Relaxed structures from a DFT study of CH3C(CH3)OH adsorbed on Pt(111)

They can include metastable forms and reference structures, such as a clean host or a free molecule. Learned potentials proposed many of the starting structures, and made any amorphous part.

A slab (C3H7OPt76), relaxed in rev-vdW-DF2 with the first 38 atoms held:
87
Lattice="12.1874 0 0 -6.0937 10.5546 0 0 0 25" pbc="T T F"
Pt 0 0 6
Pt 4.811 0.555 6
Pt 9.622 1.111 6
Pt 2.245 1.667 6
Pt 7.056 2.222 6
Pt -0.321 2.777 6
Pt 4.49 3.333 6
Pt 9.301 3.889 6
Pt 1.924 4.444 6
Pt 6.735 5 6
Pt -0.641 5.555 6
Pt 4.169 6.111 6
Pt -3.207 6.666 6
Pt 1.604 7.222 6
Pt 6.414 7.777 6
Pt -0.962 8.333 6
Pt 3.849 8.888 6
Pt -3.528 9.444 6
Pt 1.283 9.999 6
Pt 3.207 0.37 8.283
Pt 8.018 0.926 8.283
Pt 0.641 1.481 8.283
Pt 5.452 2.037 8.283
Pt 10.263 2.592 8.283
Pt 2.886 3.148 8.283
Pt 7.697 3.703 8.283
Pt 0.321 4.259 8.283
Pt 5.132 4.814 8.283
Pt -2.245 5.37 8.283
Pt 2.566 5.925 8.283
Pt 7.377 6.481 8.283
Pt 0 7.036 8.283
Pt 4.811 7.592 8.283
Pt -2.566 8.147 8.283
Pt 2.245 8.703 8.283
Pt -5.132 9.258 8.283
Pt -0.321 9.814 8.283
Pt 4.49 10.369 8.283
Pt 1.617 0.186 10.537
Pt 6.42 0.739 10.542
Pt 11.232 1.295 10.541
Pt 8.657 2.407 10.542
Pt 1.293 2.961 10.541
Pt -1.275 4.07 10.54
Pt 8.342 5.18 10.536
Pt 0.978 5.731 10.54
Pt 5.778 6.295 10.538
Pt -1.594 6.847 10.54
Pt 3.215 7.399 10.537
Pt -4.161 7.961 10.541
Pt 0.649 8.511 10.541
Pt 5.458 9.073 10.54
Pt -1.917 9.628 10.535
Pt 2.891 10.182 10.542
Pt 3.868 1.871 10.577
Pt 6.078 3.514 10.576
Pt 3.549 4.608 10.58
Pt 0.015 0.005 12.833
Pt 4.822 0.549 12.828
Pt 9.644 1.115 12.834
Pt 2.261 1.667 12.821
Pt 7.078 2.231 12.835
Pt -0.302 2.786 12.834
Pt 9.325 3.896 12.833
Pt 1.944 4.452 12.84
Pt 6.763 5.013 12.82
Pt -0.624 5.564 12.834
Pt 4.18 6.122 12.826
Pt -3.185 6.675 12.833
Pt 1.62 7.228 12.834
Pt 6.432 7.786 12.831
Pt -0.945 8.336 12.836
Pt 3.865 8.897 12.834
Pt -3.511 9.449 12.835
Pt 1.299 10.004 12.834
Pt 4.514 3.344 13.097
C 4.707 3.255 15.236
H 5.49 1.466 15.257
H 3.126 1.754 15.424
H 6.084 4.93 15.383
O 5.767 2.38 15.496
H 4.354 5.376 15.532
H 2.569 3.444 15.581
C 3.391 2.752 15.81
C 5.105 4.613 15.778
H 3.502 2.682 16.907
H 5.19 4.538 16.877

A slab (C3H7OPt76), relaxed in rev-vdW-DF2 with the first 38 atoms held:
87
Lattice="12.1874 0 0 -6.0937 10.5546 0 0 0 25" pbc="T T F"
Pt 0 0 6
Pt 4.811 0.555 6
Pt 9.622 1.111 6
Pt 2.245 1.667 6
Pt 7.056 2.222 6
Pt -0.321 2.777 6
Pt 4.49 3.333 6
Pt 9.301 3.889 6
Pt 1.924 4.444 6
Pt 6.735 5 6
Pt -0.641 5.555 6
Pt 4.169 6.111 6
Pt -3.207 6.666 6
Pt 1.604 7.222 6
Pt 6.414 7.777 6
Pt -0.962 8.333 6
Pt 3.849 8.888 6
Pt -3.528 9.444 6
Pt 1.283 9.999 6
Pt 3.207 0.37 8.283
Pt 8.018 0.926 8.283
Pt 0.641 1.481 8.283
Pt 5.452 2.037 8.283
Pt 10.263 2.592 8.283
Pt 2.886 3.148 8.283
Pt 7.697 3.703 8.283
Pt 0.321 4.259 8.283
Pt 5.132 4.814 8.283
Pt -2.245 5.37 8.283
Pt 2.566 5.925 8.283
Pt 7.377 6.481 8.283
Pt 0 7.036 8.283
Pt 4.811 7.592 8.283
Pt -2.566 8.147 8.283
Pt 2.245 8.703 8.283
Pt -5.132 9.258 8.283
Pt -0.321 9.814 8.283
Pt 4.49 10.369 8.283
Pt 1.608 0.183 10.54
Pt 6.42 0.743 10.54
Pt 11.23 1.302 10.538
Pt 3.853 1.851 10.541
Pt 8.671 2.414 10.541
Pt 1.287 2.963 10.536
Pt 6.097 3.518 10.542
Pt 3.527 4.632 10.536
Pt 8.344 5.182 10.54
Pt 5.776 6.295 10.541
Pt 3.204 7.404 10.543
Pt -4.159 7.956 10.538
Pt 0.648 8.517 10.541
Pt 5.457 9.072 10.539
Pt -1.919 9.622 10.534
Pt 2.893 10.187 10.541
Pt -1.269 4.096 10.577
Pt 0.943 5.737 10.58
Pt -1.585 6.833 10.578
Pt 0.012 0.007 12.834
Pt 4.822 0.57 12.833
Pt 9.633 1.126 12.835
Pt 2.257 1.675 12.833
Pt 7.067 2.235 12.834
Pt -0.306 2.785 12.82
Pt 4.506 3.342 12.835
Pt 9.314 3.9 12.838
Pt 1.948 4.442 12.828
Pt 6.746 5.011 12.836
Pt 4.181 6.118 12.836
Pt -3.207 6.677 12.827
Pt 1.616 7.235 12.833
Pt 6.42 7.79 12.833
Pt -0.955 8.355 12.823
Pt 3.864 8.903 12.833
Pt -3.518 9.454 12.831
Pt 1.297 10.015 12.832
Pt -0.635 5.576 13.095
H 1.49 5.476 15.242
C -0.452 5.694 15.234
H 0.051 3.571 15.416
H -1.209 7.725 15.388
O 0.838 6.171 15.49
H -2.462 6.451 15.536
H -1.688 3.94 15.584
C -0.675 4.302 15.807
C -1.425 6.718 15.78
H -0.552 4.36 16.904
H -1.316 6.751 16.88

A slab (C3H7OPt76), relaxed in rev-vdW-DF2 with the first 38 atoms held:
87
Lattice="12.1874 0 0 -6.0937 10.5546 0 0 0 25" pbc="T T F"
Pt 0 0 6
Pt 4.811 0.555 6
Pt 9.622 1.111 6
Pt 2.245 1.667 6
Pt 7.056 2.222 6
Pt -0.321 2.777 6
Pt 4.49 3.333 6
Pt 9.301 3.889 6
Pt 1.924 4.444 6
Pt 6.735 5 6
Pt -0.641 5.555 6
Pt 4.169 6.111 6
Pt -3.207 6.666 6
Pt 1.604 7.222 6
Pt 6.414 7.777 6
Pt -0.962 8.333 6
Pt 3.849 8.888 6
Pt -3.528 9.444 6
Pt 1.283 9.999 6
Pt 3.207 0.37 8.283
Pt 8.018 0.926 8.283
Pt 0.641 1.481 8.283
Pt 5.452 2.037 8.283
Pt 10.263 2.592 8.283
Pt 2.886 3.148 8.283
Pt 7.697 3.703 8.283
Pt 0.321 4.259 8.283
Pt 5.132 4.814 8.283
Pt -2.245 5.37 8.283
Pt 2.566 5.925 8.283
Pt 7.377 6.481 8.283
Pt 0 7.036 8.283
Pt 4.811 7.592 8.283
Pt -2.566 8.147 8.283
Pt 2.245 8.703 8.283
Pt -5.132 9.258 8.283
Pt -0.321 9.814 8.283
Pt 4.49 10.369 8.283
Pt 1.611 0.187 10.542
Pt 6.42 0.736 10.54
Pt 11.232 1.297 10.541
Pt 3.855 1.855 10.538
Pt 8.666 2.405 10.541
Pt 1.297 2.967 10.54
Pt 6.099 3.517 10.537
Pt -1.275 4.073 10.541
Pt 8.34 5.186 10.536
Pt 0.973 5.737 10.541
Pt -1.596 6.849 10.54
Pt -4.17 7.959 10.543
Pt 0.655 8.512 10.537
Pt 5.459 9.072 10.543
Pt -1.918 9.626 10.539
Pt 2.892 10.179 10.533
Pt 3.545 4.65 10.577
Pt 5.757 6.293 10.575
Pt 3.231 7.387 10.58
Pt 0.017 0.01 12.835
Pt 4.827 0.562 12.835
Pt 9.638 1.122 12.834
Pt 2.259 1.676 12.837
Pt 7.071 2.228 12.829
Pt -0.304 2.788 12.834
Pt 4.501 3.337 12.825
Pt 9.324 3.894 12.833
Pt 1.946 4.452 12.838
Pt 6.765 5.004 12.821
Pt -0.621 5.565 12.834
Pt -3.184 6.673 12.834
Pt 1.616 7.236 12.823
Pt 6.435 7.785 12.834
Pt -0.95 8.345 12.833
Pt 3.856 8.909 12.829
Pt -3.507 9.456 12.834
Pt 1.3 10.01 12.833
Pt 4.195 6.116 13.096
C 4.367 6.255 15.235
H 4.703 8.18 15.252
H 6.103 4.957 15.381
H 2.471 7.333 15.419
H 4.529 4.112 15.535
O 5.189 7.358 15.492
H 2.338 5.561 15.588
C 5.078 5.033 15.778
C 2.97 6.432 15.81
H 5.145 5.129 16.877
H 3.061 6.534 16.907

A slab (C3H7OPt76), relaxed in rev-vdW-DF2 with the first 38 atoms held:
87
Lattice="12.1874 0 0 -6.0937 10.5546 0 0 0 25" pbc="T T F"
Pt 0 0 6
Pt 4.811 0.555 6
Pt 9.622 1.111 6
Pt 2.245 1.667 6
Pt 7.056 2.222 6
Pt -0.321 2.777 6
Pt 4.49 3.333 6
Pt 9.301 3.889 6
Pt 1.924 4.444 6
Pt 6.735 5 6
Pt -0.641 5.555 6
Pt 4.169 6.111 6
Pt -3.207 6.666 6
Pt 1.604 7.222 6
Pt 6.414 7.777 6
Pt -0.962 8.333 6
Pt 3.849 8.888 6
Pt -3.528 9.444 6
Pt 1.283 9.999 6
Pt 3.207 0.37 8.283
Pt 8.018 0.926 8.283
Pt 0.641 1.481 8.283
Pt 5.452 2.037 8.283
Pt 10.263 2.592 8.283
Pt 2.886 3.148 8.283
Pt 7.697 3.703 8.283
Pt 0.321 4.259 8.283
Pt 5.132 4.814 8.283
Pt -2.245 5.37 8.283
Pt 2.566 5.925 8.283
Pt 7.377 6.481 8.283
Pt 0 7.036 8.283
Pt 4.811 7.592 8.283
Pt -2.566 8.147 8.283
Pt 2.245 8.703 8.283
Pt -5.132 9.258 8.283
Pt -0.321 9.814 8.283
Pt 4.49 10.369 8.283
Pt 1.606 0.195 10.541
Pt 6.413 0.741 10.541
Pt 11.232 1.3 10.537
Pt 3.848 1.855 10.541
Pt 8.659 2.406 10.541
Pt 6.088 3.522 10.536
Pt -1.28 4.072 10.538
Pt 8.339 5.185 10.54
Pt 5.773 6.296 10.534
Pt -1.598 6.849 10.536
Pt 3.208 7.408 10.543
Pt -4.168 7.966 10.54
Pt 0.645 8.51 10.542
Pt 5.456 9.076 10.541
Pt -1.924 9.629 10.541
Pt 2.888 10.185 10.542
Pt 1.295 2.985 10.577
Pt 3.506 4.63 10.58
Pt 0.978 5.722 10.576
Pt 0.004 0.013 12.836
Pt 4.813 0.57 12.833
Pt 9.624 1.124 12.834
Pt 2.247 1.681 12.838
Pt 7.064 2.235 12.833
Pt -0.315 2.783 12.824
Pt 4.501 3.346 12.823
Pt 9.303 3.902 12.83
Pt 6.741 5.015 12.834
Pt -0.649 5.575 12.82
Pt 4.187 6.126 12.827
Pt -3.209 6.684 12.833
Pt 1.604 7.24 12.835
Pt 6.421 7.791 12.835
Pt -0.961 8.35 12.833
Pt 3.854 8.902 12.835
Pt -3.526 9.458 12.836
Pt 1.287 10.019 12.834
Pt 1.919 4.461 13.096
C 1.905 4.674 15.235
H 3.093 6.224 15.255
H 3.982 4.006 15.416
H -0.228 5.066 15.377
H 0.222 3.338 15.536
O 2.16 6.024 15.496
H 2.766 2.709 15.583
C 2.981 3.763 15.808
C 0.524 4.367 15.777
H 2.995 3.897 16.905
H 0.547 4.482 16.876

A slab (C3H7OPt76), relaxed in rev-vdW-DF2 with the first 38 atoms held:
87
Lattice="12.1874 0 0 -6.0937 10.5546 0 0 0 25" pbc="T T F"
Pt 0 0 6
Pt 4.811 0.555 6
Pt 9.622 1.111 6
Pt 2.245 1.667 6
Pt 7.056 2.222 6
Pt -0.321 2.777 6
Pt 4.49 3.333 6
Pt 9.301 3.889 6
Pt 1.924 4.444 6
Pt 6.735 5 6
Pt -0.641 5.555 6
Pt 4.169 6.111 6
Pt -3.207 6.666 6
Pt 1.604 7.222 6
Pt 6.414 7.777 6
Pt -0.962 8.333 6
Pt 3.849 8.888 6
Pt -3.528 9.444 6
Pt 1.283 9.999 6
Pt 3.207 0.37 8.283
Pt 8.018 0.926 8.283
Pt 0.641 1.481 8.283
Pt 5.452 2.037 8.283
Pt 10.263 2.592 8.283
Pt 2.886 3.148 8.283
Pt 7.697 3.703 8.283
Pt 0.321 4.259 8.283
Pt 5.132 4.814 8.283
Pt -2.245 5.37 8.283
Pt 2.566 5.925 8.283
Pt 7.377 6.481 8.283
Pt 0 7.036 8.283
Pt 4.811 7.592 8.283
Pt -2.566 8.147 8.283
Pt 2.245 8.703 8.283
Pt -5.132 9.258 8.283
Pt -0.321 9.814 8.283
Pt 4.49 10.369 8.283
Pt 1.606 0.195 10.541
Pt 6.413 0.741 10.541
Pt 11.232 1.3 10.537
Pt 3.848 1.855 10.541
Pt 8.659 2.406 10.541
Pt 6.088 3.522 10.536
Pt -1.28 4.072 10.538
Pt 8.339 5.185 10.54
Pt 5.773 6.296 10.534
Pt -1.597 6.849 10.536
Pt 3.208 7.408 10.543
Pt -4.167 7.966 10.54
Pt 0.645 8.51 10.542
Pt 5.456 9.077 10.541
Pt -1.924 9.629 10.541
Pt 2.888 10.185 10.542
Pt 1.296 2.985 10.577
Pt 3.506 4.631 10.58
Pt 0.978 5.722 10.575
Pt 0.004 0.013 12.836
Pt 4.813 0.571 12.833
Pt 9.625 1.125 12.834
Pt 2.247 1.682 12.838
Pt 7.064 2.236 12.832
Pt -0.315 2.784 12.824
Pt 4.501 3.347 12.823
Pt 9.303 3.903 12.83
Pt 6.741 5.015 12.834
Pt -0.649 5.575 12.821
Pt 4.187 6.127 12.827
Pt -3.208 6.685 12.833
Pt 1.603 7.24 12.835
Pt 6.421 7.792 12.834
Pt -0.961 8.35 12.833
Pt 3.854 8.903 12.835
Pt -3.525 9.458 12.836
Pt 1.287 10.019 12.834
Pt 1.92 4.462 13.096
C 1.907 4.68 15.235
H 3.07 6.25 15.254
H 3.994 4.05 15.418
H -0.231 5.043 15.384
H 0.242 3.32 15.537
O 2.139 6.036 15.492
H 2.803 2.731 15.587
C 2.998 3.789 15.81
C 0.531 4.352 15.779
H 3.01 3.926 16.907
H 0.556 4.465 16.878
